Calculations on BiSb$_3$S$_2$Se$_2$Te$_2$ (Cm, no. 8) with HSE06+D3(BJ) (remark: doubtful: the gap is so narrow that the bands may be crossed or inverted) yield a calculated smallest valence-to-conduction band gap at the same k-point of 0.141 eV.